Simulation summary

Ag2ClF (P4/mmm) by DFT-PBE => formation enthalpy -0.7 eV per atom
LaSi2NbO8 (I-4m2, No. 119) by DFT-PBEsol (remark: doubtful: it includes the strain energy of another functional's geometry) => formation enthalpy -2.9 eV per atom